Simulation summary

reaction Cu(P(CH3)3)(acac)* → Cu(acac)* + P(CH3)3* on Al-terminated θ-CuAl2(001) precovered with 5.5 C2H5 per nm², 1.83 nm² cell, acac: acetylacetonate
functional: harmonic transition-state theory on rev-vdW-DF2
remark: this method missed its lab check on clean surfaces' barriers; the surface itself rearranges; an adsorbed state may be short-lived; it may split as it lands; the layer rearranges into a higher form than its reference, and a lower one may exist; a lower path, on which other bonds change too, may exist; may be too fast, as any rise to the separated fragments isn't counted
log10 of the forward rate constant in s⁻¹ at 200 °C: 1.7
log10 of the forward rate constant in s⁻¹ at 300 °C: 3.0
log10 of the forward rate constant in s⁻¹ at 400 °C: 3.8